Simulation summary

crystal	case	functional	average gallium–sulfur bond length [angstrom]	average gallium–carbon bond length [angstrom]	shortest intermolecular carbon–hydrogen contact distance [angstrom]	shortest intermolecular sulfur–oxygen contact distance [angstrom]	shortest intermolecular H···H distance [angstrom]	shortest intermolecular gallium–oxygen contact distance [angstrom]
solid Ga(C5H10NOS)(Et)2 (C5H10NOS has SMILES CCN(CC)C(=O)[S-])	molecular crystal, space group P21/c, 4 formula units per primitive cell, hypothetical packing copied from the In analogue	rev-vdW-DF2	2.386	1.989	2.63	3.15	2.16	2.09